Computed values

a (10-10)-oriented Mn6Ge2P surface (#189) (16.4 Å thick) was studied in HSEsol, where its calculated E_g equals 0.0 eV.
A neutral In self-interstitial in Al2In5PAs6 (#119) (supercell size: 28 atoms, reference: pure elements) was studied in GGA-PBEsol, where its defect formation enthalpy ΔH_f equals 2.3 eV.
Re substituting for Si in Mg2SiO4 (Cmc21) (1 in 6) was studied in r2SCAN meta-GGA, where its total spin magnetic moment of the cell equals 3 Bohr magnetons.
a (110)-oriented BeGeSb2 surface (#122) (8.2 Å thick) was studied in HSE06 hybrid DFT, where its calculated lowest direct bandgap equals 1.100 eV.
Within r2SCAN+rVV10, a (11-20)-oriented NiRu2Mo3 surface (#187) (4.1 Å thick) is found to have a work function of 4.2 eV.
Within DFT-LDA, CuNi5Te8 (I-4m2) is found to have an average DOS within approximately ±0.4 eV of the Fermi level of 0.649 states/eV per atom.
A neutral S vacancy defect (site 1 of 3) in Zn6S3SeTe2 (#8) (simulation box of 24 atoms) was studied in r2SCAN meta-GGA, where its mean outward relaxation of the nearest neighbours around the defect equals -0.045 angstrom and its largest host-atom relaxation distance equals 0.691 angstrom.
Au4YLa3Ge4 (#12) was studied in HSE06 hybrid DFT, where its average DOS within approximately ±0.4 eV of the Fermi level equals 0.345 states/eV per atom.